compound & space group & theory & small-sphere absorption in water over the 400–700 nm range [μm²/μm³] & small-sphere absorption in water over the 700–1350 nm range [μm²/μm³] \\
\hline
TmTe2 & P4/nmm & r2SCAN+rVV10 & 11 & 11 \\
La4BiTeSe2 & P2/m & r2SCAN+rVV10 & 15 & 18 \\